- low-density a-InGaZnO4 model with ρ = 5.53 g·cm⁻³, In atom (neighbours O at 2.09, 2.09, 2.12, 2.13 and 2.29 Å; nearest metal Zn at 3.00 Å), non-defective cell, melt-quench realization 1: r2SCAN (remark: not checked against measurements; a learned potential made the glass) initial-state chemical shift of the In 1s binding energy from its mean in the defect-free film 0.18 eV
- non-crystalline In–Ga–Zn oxide with [In]:[Ga]:[Zn] = 10:1:1, In atom (bonded to 5 O; 3.32 Å from the defect) at interstitial H (charge -1; as H on metal; nearest metals In at 1.9 Å, In at 1.9 Å, In at 2.4 Å, Zn at 2.7 Å and In at 3.0 Å): r2SCAN (remark: not checked against measurements; a learned potential made the glass; usually not the lowest form at this charge; without the cell's charged background, about 0.2 eV higher per unit of positive charge; with the core hole its sign may differ) initial-state chemical shift of the In 1s binding energy from its mean in the defect-free film 0.28 eV, initial-state contribution to the In 1s binding energy shift, referenced to the same atom with no defect present 0.11 eV
- amorphous In-Ga-Zn oxide (In:Ga:Zn = 2:1:1), In atom (bonded to 5 O and 1 H; to 6 O without the defect; 2.05 Å from the defect) at an O vacancy holding one H (charge -1; as H on metal; the missing O was bonded to 4 In; nearest metals In at 1.9 Å, In at 2.4 Å, In at 2.7 Å, In at 2.9 Å and In at 3.5 Å): r2SCAN (remark: not checked against measurements; a learned potential made the glass; it may ionize in a larger cell; metals trap two of the electrons, and in HSE06 such forms are almost never as stable as charge +1; without the cell's charged background, about 0.2 eV higher per unit of positive charge; with the core hole its sign may differ) initial-state chemical shift of the In 1s binding energy from its mean in the defect-free film 0.38 eV, initial-state contribution to the In 1s binding energy shift, referenced to the same atom with no defect present 0.20 eV
- non-crystalline In–Ga–Zn oxide with [In]:[Ga]:[Zn] = 3:1:1, In atom (bonded to 6 O and 1 H; to 7 O without the defect; 2.17 Å from the defect) at interstitial H (charge -1; as H on metal; nearest metals In at 1.8 Å, In at 2.2 Å, Ga at 2.6 Å, In at 2.8 Å and In at 3.4 Å): r2SCAN (remark: not checked against measurements; a learned potential made the glass; usually not the lowest form at this charge; includes a lasting rearrangement of the glass; without the cell's charged background, about 0.2 eV higher per unit of positive charge; with the core hole its sign may differ) initial-state chemical shift of the In 1s binding energy from its mean in the defect-free film 0.36 eV, initial-state contribution to the In 1s binding energy shift, referenced to the same atom with no defect present 0.01 eV
- amorphous In2O3, In atom (bonded to 6 O; 3.34 Å from the defect) at interstitial H (charge -1; as a hydroxyl; nearest metals In at 2.6 Å, In at 2.7 Å, In at 2.8 Å, In at 2.9 Å and In at 2.9 Å): r2SCAN (remark: not checked against measurements; a learned potential made the glass; it may ionize in a larger cell; metals trap two of the electrons, and in HSE06 such forms are almost never as stable as charge +1; includes a lasting rearrangement of the glass; without the cell's charged background, about 0.2 eV higher per unit of positive charge; with the core hole its sign may differ) initial-state chemical shift of the In 1s binding energy from its mean in the defect-free film -0.02 eV, initial-state contribution to the In 1s binding energy shift, referenced to the same atom with no defect present 0.09 eV
- amorphous In-Ga-Zn oxide (In:Ga:Zn = 1:2:1), In atom (neighbours O at 2.09, 2.13, 2.14, 2.16, 2.20 and 2.24 Å; nearest metal In at 3.09 Å), defect-free, quenched sample 1: r2SCAN (remark: not checked against measurements; a learned potential made the glass) initial-state chemical shift of the In 1s binding energy from its mean in the defect-free film -0.62 eV
- amorphous In-Ga-Zn oxide (In:Ga:Zn = 4:2:3), In atom (bonded to 6 O; 3.99 Å from the defect) at interstitial H (charge -1; as H on metal; nearest metals In at 1.8 Å, Zn at 2.3 Å, In at 2.8 Å, Zn at 3.0 Å and Zn at 3.1 Å): r2SCAN (remark: not checked against measurements; a learned potential made the glass; usually not the lowest form at this charge; without the cell's charged background, about 0.2 eV higher per unit of positive charge; with the core hole its sign may differ) initial-state chemical shift of the In 1s binding energy from its mean in the defect-free film 0.31 eV, initial-state contribution to the In 1s binding energy shift, referenced to the same atom with no defect present 0.11 eV